Q: What does r²SCAN give for a neutral B vacancy defect ($\mathrm{v_{B}}$) in dolomite-type BaB$_{2}$TiO$_{6}$ (R$\bar{3}$, rhombohedral) (30-atom supercell)?
A: The net spin magnetic moment per cell is 3 Bohr magnetons and the maximum local spin moment is 0.702 Bohr magnetons.

Q: What does GGA-PBE give for a neutral Te vacancy defect ($\mathrm{v_{Te}}$) in ReSTe (I$\bar{4}$m2, tetragonal) (24-atom supercell)?
A: The average nearest-neighbor outward relaxation at the defect site is 0.050 Å and the maximum host-atom displacement is 0.089 Å.

Q: What does PET-OMAD-S+D3(BJ) (machine-learned potential) give for the (0001) surface of GaAlO3 (R-3) (8.8 Å film)?
A: The E$_{surf}$ is 1.5 J/m2.

Task: estimate the GGA-PBEsol result for Fe$_{5}$CoNi$_{2}$(010) (Cmm2, orthorhombic) (slab thickness = 9.6 Å).
Answer: E$_{surf}$ 2.7 J/m2

Q: What does AM05 give for a neutral B-on-As antisite (site 2 of 2) in B5N3As2 (R3m) (40-atom cell, from the pure elements) (remark: doubtful: it includes the strain energy of another functional's geometry)?
A: The E$_{form}$ is -2.7 eV.

Q: What does LDA give for KCo$_{2}$In$_{9}$ (P6/mmm, hexagonal)?
A: The N(E) within ~0.4 eV of E$_{F}$ is 0.302 states/eV per atom.

Task: estimate the LDA result for a (111)-oriented surface of geversite (PtSb$_{2}$) (slab thickness = 11.2 Å) (remark: doubtful: the cells may differ in a second way, such as a distortion that only some of them made, so their differences needn't come from the stated change).
Answer: E$_{vac}$ − E$_{F}$ 4.7 eV

Task: estimate the r²SCAN result for a nanosheet of TiPtSe$_{2}$STe (remark: doubtful).
Answer: E$_{vac}$ − E$_{VBM}$ 4.6 eV